Computed values

Formula & Functional & Remark & Spin-resolved specific resistance (spin up) [fΩ m²] & AR_↓ [fΩ m²] \\
\hline
hcp Ti (21-33) twin boundary & r2SCAN + Landauer transport & this method missed its lab check; a lower structure may exist; may depend on the cell's size & 5.32 & 5.03 \\
the Σ33 (714)[11-2] symmetric tilt grain boundary in CsCl-type RuAl & LDA + Landauer transport & the same calculation in r2SCAN missed its lab check on pure metals' clean boundaries; its magnetic state is unsure & 2.04 & 2.04 \\